First-principles data

## SiO2(101) (α-cristobalite, single SiOH: 4.9 nm⁻²), C atom (in C6H6N; bonded to N and 2 C) of the adsorbed product of the step OH* + aniline → NHPh* + H2O, adsorbed at a surface density of 0.61 × 10¹⁴ per cm²
r²SCAN on r²SCAN+rVV10 geometries results
remark: the product may have lower forms
ground-state partial charge on C from Bader analysis: 0.40 e
Bader charge on C in the core-hole state, including the charge of the hole: -0.82 e
adsorbate Bader electron gain in the core-hole state (overstates charge transfer): 0.11